First-principles data

SrAu2AgZn2 (P-3m1) by PBEsol (remark: doubtful) => N(E) within ~0.4 eV of EF 0.391 states/eV per atom
trigonal Sr4Ir2O9 (P-3m1, no. 164) by PBEsol => N(E) within ~0.4 eV of EF 0.460 states/eV per atom, spin polarisation of the electronic states near the Fermi level -4.77 %, largest atomic spin magnetic moment 1.087 μ_B